DFT results

Compound; Space group; System; Theory; Remark; Result
GeSi3; P-4m2, No. 115; substitutional phosphorus on the silicon site (PSi), ordered alloy, 1c site with 4 Si nearest neighbors at an average distance of 2.36 Å; r2SCAN meta-GGA; may be far off, from a poor partition; Bader charge of the P atom (defect charge +1) -1.57 e
Si2CN4; Aea2; P on Si's site; r2SCAN meta-GGA; -; "Bader charge of the P atom (defect charge +1) 3.71 e; Bader charge of the P atom (defect charge -1) 2.13 e"
monoclinic As2Te3; -; substitutional phosphorus on the tellurium site (PTe), Wyckoff position 4i, 3-fold coordinated by As, average bond length 2.80 Å; r2SCAN+rVV10; -; Bader charge of the P atom (defect charge -1) -0.34 e
InAl7N8; Cm, No. 8; interstitial phosphorus atom (P_{i}), atomically ordered alloy; r2SCAN meta-GGA; the guest may have taken a host atom's site; Bader charge of the P atom (defect charge +5) 3.42 e
rutile MgF2; -; substitutional phosphorus on the magnesium site (PMg); r2SCAN meta-GGA; -; "Bader charge of the P atom (defect charge +3) 4.05 e; Bader charge of the P atom (defect charge +1) 2.27 e; Bader charge of the P atom (defect charge 0) 1.40 e; Bader charge of the P atom (defect charge -1) 0.71 e; Bader charge of the P atom (defect charge -2) 0.06 e; Bader charge of the P atom (defect charge -3) -0.70 e"
wurtzite CdSe; P63mc, No. 186; substitutional phosphorus on the selenium site (PSe); r2SCAN+rVV10; -; Bader charge of the P atom (defect charge -1) -0.86 e
cubic Sc2O3; Ia-3, No. 206; interstitial phosphorus atom (P_{i}); r2SCAN meta-GGA; the guest may have taken a host atom's site; Bader charge of the P atom (defect charge -3) -1.44 e
YAl3N4; Cm, No. 8; substitutional phosphorus on the nitrogen site (PN), chemically ordered alloy, 2a site, 4 Al neighbors, mean bond length 2.02 Å; r2SCAN meta-GGA; this charge state isn't settled; "Bader charge of the P atom (defect charge +3) -0.40 e; Bader charge of the P atom (defect charge +2) -0.91 e"
diamond (C); -; phosphorus on a lattice site (PC); r2SCAN meta-GGA; this charge state isn't settled; Bader charge of the P atom (defect charge 0) 3.15 e
alpha-TeO2; -; substitutional phosphorus on the tellurium site (PTe); r2SCAN meta-GGA; -; "Bader charge of the P atom (defect charge +1) 3.88 e; Bader charge of the P atom (defect charge 0) 3.87 e; Bader charge of the P atom (defect charge -1) 3.86 e"
Al7BN8; Cm, No. 8; substitutional phosphorus on the boron site (PB), atomically ordered alloy; r2SCAN meta-GGA; this charge state isn't settled; Bader charge of the P atom (defect charge -4) -0.90 e
clean cation-polar (A) GaAs(111)-2×2 surface; -; neutral P atom on As's site, surface supercell of 1.66 nm²; r2SCAN+rVV10; -; "Bader charge of the P atom (in the second atomic layer (a fourfold site)) -0.94 e; Bader charge of the P atom (in the second atomic layer (a threefold site)) -0.76 e; Bader charge of the P atom (in the fourth atomic layer) -0.90 e; Bader charge of the P atom (in the sixth atomic layer) -0.90 e"
Si-I; -; interstitial phosphorus atom (P_{i}); r2SCAN meta-GGA; may be far off, from a poor partition; "Bader charge of the P atom (defect charge +1) -1.04 e; Bader charge of the P atom (defect charge 0) -1.24 e; Bader charge of the P atom (defect charge -1) -1.46 e"
corundum-type Ga2O3; -; substitutional phosphorus on the oxygen site (PO); r2SCAN meta-GGA; -; "Bader charge of the P atom (defect charge +7) 3.90 e; Bader charge of the P atom (defect charge +5) 2.20 e; Bader charge of the P atom (defect charge +4) 1.63 e; Bader charge of the P atom (defect charge +3) 1.19 e; Bader charge of the P atom (defect charge +1) 0.06 e; Bader charge of the P atom (defect charge -1) -0.96 e"
ferroelectric LiNbO3; -; interstitial phosphorus atom (P_{i}); r2SCAN meta-GGA; this charge state isn't settled; "Bader charge of the P atom (defect charge +5) 3.88 e; Bader charge of the P atom (defect charge +3) 2.69 e; Bader charge of the P atom (defect charge -1) 0.15 e"
monoclinic As2Se3; P21/c; P on Se's site, on the 4e site with 2 As neighbours at a mean 2.41 Å; r2SCAN+rVV10; -; "Bader charge of the P atom (defect charge +1) 0.03 e; Bader charge of the P atom (defect charge 0) -0.14 e; Bader charge of the P atom (defect charge -1) -0.29 e"